Calculated properties

β-tungsten diphosphide, DFT-r2SCAN optimised structure, a0 < c0 < b0 by LAK => areal ballistic conductance for transport normal to the (001) plane 0.207 ×10¹⁵ S/m², areal ballistic conductance for transport normal to the (100) plane 0.189 ×10¹⁵ S/m², areal ballistic conductance for transport normal to the (010) plane 0.107 ×10¹⁵ S/m², areal ballistic conductance for transport normal to the (110) plane 0.185 ×10¹⁵ S/m², areal ballistic conductance for transport normal to the (101) plane 0.189 ×10¹⁵ S/m², areal ballistic conductance for transport normal to the (011) plane 0.201 ×10¹⁵ S/m²
L12 Ni3Sn (Pm-3m), r2SCAN structure by HSE06 => areal ballistic conductance for transport normal to the (001) plane 0.267 ×10¹⁵ S/m², areal ballistic conductance for transport normal to the (110) plane 0.265 ×10¹⁵ S/m², areal ballistic conductance for transport normal to the (111) plane 0.256 ×10¹⁵ S/m²
KZrS2 (R-3m), crystal structure from r2SCAN by r²SCAN + spin-orbit coupling (remark: the lattice has imaginary phonons at 295 K in one or more functionals) => areal ballistic conductance for transport normal to the (0001) plane 0.115 ×10¹⁵ S/m², areal ballistic conductance for transport normal to the (10-10) plane 0.473 ×10¹⁵ S/m², areal ballistic conductance for transport normal to the (11-20) plane 0.467 ×10¹⁵ S/m², areal ballistic conductance for transport normal to the (10-11) plane 0.468 ×10¹⁵ S/m²
orthorhombic copper monosulfide (Cmcm), crystal structure from r²SCAN, cell edges a, b, c in order of increasing length by r2SCAN => areal ballistic conductance for transport normal to the (111) plane 0.412 ×10¹⁵ S/m²
BaIr2In9 (P6/mmm), crystal structure from r2SCAN by r²SCAN + spin-orbit coupling => areal ballistic conductance for transport normal to the (0001) plane 0.197 ×10¹⁵ S/m², areal ballistic conductance for transport normal to the (10-10) plane 0.146 ×10¹⁵ S/m², areal ballistic conductance for transport normal to the (11-20) plane 0.149 ×10¹⁵ S/m², areal ballistic conductance for transport normal to the (10-11) plane 0.184 ×10¹⁵ S/m²
B2 ScAg, crystal structure from r2SCAN by r²SCAN + spin-orbit coupling => areal ballistic conductance for transport normal to the (001) plane 0.677 ×10¹⁵ S/m², areal ballistic conductance for transport normal to the (110) plane 0.759 ×10¹⁵ S/m², areal ballistic conductance for transport normal to the (111) plane 0.801 ×10¹⁵ S/m²
Pd3Tl2Se2 (R-3m), crystal structure from r2SCAN by LAK => areal ballistic conductance for transport normal to the (0001) plane 0.307 ×10¹⁵ S/m², areal ballistic conductance for transport normal to the (10-10) plane 0.322 ×10¹⁵ S/m², areal ballistic conductance for transport normal to the (11-20) plane 0.325 ×10¹⁵ S/m², areal ballistic conductance for transport normal to the (10-11) plane 0.306 ×10¹⁵ S/m²
D019 WIr3 (P63/mmc), crystal structure from r2SCAN by LAK => areal ballistic conductance for transport normal to the (0001) plane 0.713 ×10¹⁵ S/m², areal ballistic conductance for transport normal to the (10-10) plane 0.617 ×10¹⁵ S/m², areal ballistic conductance for transport normal to the (11-20) plane 0.611 ×10¹⁵ S/m², areal ballistic conductance for transport normal to the (10-11) plane 0.749 ×10¹⁵ S/m²
B2 nickel monoaluminide (Pm-3m), crystal structure from r2SCAN by LAK => areal ballistic conductance for transport normal to the (001) plane 0.979 ×10¹⁵ S/m², areal ballistic conductance for transport normal to the (110) plane 1.03 ×10¹⁵ S/m², areal ballistic conductance for transport normal to the (111) plane 1.08 ×10¹⁵ S/m²
ScIr3Si7 (R-3c), crystal structure from r2SCAN by r2SCAN (remark: its Fermi surface is small, so slight doping could change this greatly) => areal ballistic conductance for transport normal to the (0001) plane 0.0214 ×10¹⁵ S/m², areal ballistic conductance for transport normal to the (10-10) plane 0.0274 ×10¹⁵ S/m², areal ballistic conductance for transport normal to the (11-20) plane 0.0273 ×10¹⁵ S/m², areal ballistic conductance for transport normal to the (10-11) plane 0.0278 ×10¹⁵ S/m²
V2Al5Ge5 (Cmcm), DFT-r2SCAN optimised structure, a0 < c0 < b0 by r2SCAN => areal ballistic conductance for transport normal to the (111) plane 0.230 ×10¹⁵ S/m²
β-zirconium monosilicide, DFT-r2SCAN optimised structure, c0 < a0 < b0 by HSE06 => areal ballistic conductance for transport normal to the (001) plane 0.339 ×10¹⁵ S/m², areal ballistic conductance for transport normal to the (100) plane 0.299 ×10¹⁵ S/m², areal ballistic conductance for transport normal to the (010) plane 0.292 ×10¹⁵ S/m², areal ballistic conductance for transport normal to the (110) plane 0.304 ×10¹⁵ S/m², areal ballistic conductance for transport normal to the (101) plane 0.299 ×10¹⁵ S/m², areal ballistic conductance for transport normal to the (011) plane 0.341 ×10¹⁵ S/m²
Ba3Sn5 (Cmcm), r2SCAN-optimized geometry with lattice parameters b < a < c by LAK => areal ballistic conductance for transport normal to the (111) plane 0.185 ×10¹⁵ S/m²
ScPtZn (Cmcm), DFT-r2SCAN optimised structure, a0 < c0 < b0 by HSE06 => areal ballistic conductance for transport normal to the (001) plane 0.556 ×10¹⁵ S/m², areal ballistic conductance for transport normal to the (100) plane 0.677 ×10¹⁵ S/m², areal ballistic conductance for transport normal to the (010) plane 0.437 ×10¹⁵ S/m², areal ballistic conductance for transport normal to the (110) plane 0.655 ×10¹⁵ S/m², areal ballistic conductance for transport normal to the (101) plane 0.626 ×10¹⁵ S/m², areal ballistic conductance for transport normal to the (011) plane 0.514 ×10¹⁵ S/m²
NaPt3O4 (Pm-3n), r2SCAN structure by PBEsol => areal ballistic conductance for transport normal to the (001) plane 0.271 ×10¹⁵ S/m², areal ballistic conductance for transport normal to the (110) plane 0.338 ×10¹⁵ S/m², areal ballistic conductance for transport normal to the (111) plane 0.386 ×10¹⁵ S/m²
Zr2CuSi4 (Cmcm), DFT-r2SCAN optimised structure, c0 < a0 < b0 by HSE06 => areal ballistic conductance for transport normal to the (111) plane 0.335 ×10¹⁵ S/m²
YPd2Ge (Pnma), crystal structure from r²SCAN, lattice constants ordered c < b < a by HSE06 => areal ballistic conductance for transport normal to the (001) plane 0.157 ×10¹⁵ S/m², areal ballistic conductance for transport normal to the (100) plane 0.196 ×10¹⁵ S/m², areal ballistic conductance for transport normal to the (010) plane 0.285 ×10¹⁵ S/m², areal ballistic conductance for transport normal to the (110) plane 0.235 ×10¹⁵ S/m², areal ballistic conductance for transport normal to the (101) plane 0.182 ×10¹⁵ S/m², areal ballistic conductance for transport normal to the (011) plane 0.214 ×10¹⁵ S/m²
Nb5Ga13 (Cmmm), r2SCAN structure, axes c < a < b by PBEsol => areal ballistic conductance for transport normal to the (111) plane 0.286 ×10¹⁵ S/m²
AuAl (P21/m) by r²SCAN + spin-orbit coupling (remark: not checked against measurements) => areal ballistic conductance for transport normal to the (001) plane 0.632 ×10¹⁵ S/m², areal ballistic conductance for transport normal to the (100) plane 0.398 ×10¹⁵ S/m², areal ballistic conductance for transport normal to the (010) plane 0.473 ×10¹⁵ S/m², areal ballistic conductance for transport normal to the (110) plane 0.484 ×10¹⁵ S/m², areal ballistic conductance for transport normal to the (101) plane 0.549 ×10¹⁵ S/m², areal ballistic conductance for transport normal to the (011) plane 0.540 ×10¹⁵ S/m²
LaIr2Si2 (I4/mmm), r2SCAN structure by HSE06 => areal ballistic conductance for transport normal to the (001) plane 0.537 ×10¹⁵ S/m², areal ballistic conductance for transport normal to the (100) plane 0.315 ×10¹⁵ S/m², areal ballistic conductance for transport normal to the (110) plane 0.304 ×10¹⁵ S/m², areal ballistic conductance for transport normal to the (101) plane 0.360 ×10¹⁵ S/m², areal ballistic conductance for transport normal to the (111) plane 0.335 ×10¹⁵ S/m²
FeB-type hafnium monosilicide, structure optimized with r2SCAN, axes chosen so that a > c > b by HSE06 => areal ballistic conductance for transport normal to the (001) plane 0.211 ×10¹⁵ S/m², areal ballistic conductance for transport normal to the (100) plane 0.224 ×10¹⁵ S/m², areal ballistic conductance for transport normal to the (010) plane 0.240 ×10¹⁵ S/m², areal ballistic conductance for transport normal to the (110) plane 0.233 ×10¹⁵ S/m², areal ballistic conductance for transport normal to the (101) plane 0.220 ×10¹⁵ S/m², areal ballistic conductance for transport normal to the (011) plane 0.235 ×10¹⁵ S/m²
Y3Rh3Ga8 (Immm), r2SCAN structure, axes a < b < c by HSE06 => areal ballistic conductance for transport normal to the (111) plane 0.397 ×10¹⁵ S/m²
Li2MgIn (Fm-3m) by r2SCAN (remark: not checked against measurements) => areal ballistic conductance for transport normal to the (001) plane 0.619 ×10¹⁵ S/m², areal ballistic conductance for transport normal to the (110) plane 0.642 ×10¹⁵ S/m², areal ballistic conductance for transport normal to the (111) plane 0.665 ×10¹⁵ S/m², ⟨G/A⟩ in the ballistic limit, averaged over all plane normals 0.644 ×10¹⁵ S/m²
TaMoN (P4/nmm) by r²SCAN + spin-orbit coupling (remark: not checked against measurements; the lattice has imaginary phonons at 295 K in one or more functionals) => areal ballistic conductance for transport normal to the (001) plane 0.186 ×10¹⁵ S/m², areal ballistic conductance for transport normal to the (100) plane 0.719 ×10¹⁵ S/m², areal ballistic conductance for transport normal to the (110) plane 0.617 ×10¹⁵ S/m², areal ballistic conductance for transport normal to the (101) plane 0.670 ×10¹⁵ S/m², areal ballistic conductance for transport normal to the (111) plane 0.600 ×10¹⁵ S/m², ⟨G/A⟩ in the ballistic limit, averaged over all plane normals 0.544 ×10¹⁵ S/m²